First-principles data

clean TiN(100) surface, reaction [C6H5N]H* + AlH3(NMe3) → [C6H5N]AlH2(NMe3)* + H2 (AlH3(NMe3) = trihydrido(trimethylamine)aluminium) at a full inhibitor layer of aniline (bound by aniline → C6H6N* + ½ H2; 4.5 per nm²), 1.78 nm² supercell, gas pressure 10 Pa; transition-state theory on rev-vdW-DF2//r²SCAN+rVV10 (remark: not checked against measurements; with estimated vibrations); log10 kr (reverse reaction, kr in s⁻¹) at 250 °C: 4.6; log10 of the reaction probability at 250 °C: -23.7
pristine W(110), reaction C8H17S* → C8H17* + S* at a full inhibitor layer of 1-octanethiol (bound by OctSH → C8H17S* + ½ H2; 6.1 per nm²), 1.48 nm² supercell; transition-state theory on rev-vdW-DF2//r²SCAN+rVV10 (remark: r2SCAN+rVV10 missed its lab check on layers' densities and losses; the products may lie far above their lowest places; with estimated vibrations); log10 kr (reverse reaction, kr in s⁻¹) at 250 °C: 9.5
pristine Cu(111), reaction HfCl4 → HfCl3* + Cl* at a full inhibitor layer of butyltrihydroxysilane (bound by Si(nBu)(OH)3 → SiC4H11O3* + ½ H2; 5.4 per nm²), 1.48 nm² supercell, gas pressure 10 Pa; transition-state theory on rev-vdW-DF2//r²SCAN+rVV10 (remark: not checked against measurements; from a constrained structure, not a true saddle; includes a rearrangement of the surface; other bonds change too; the reference layer relaxed to a lower form; the top may be a constrained point on the way into the layer; with estimated vibrations); log10 kr (reverse reaction, kr in s⁻¹) at 250 °C: 3.9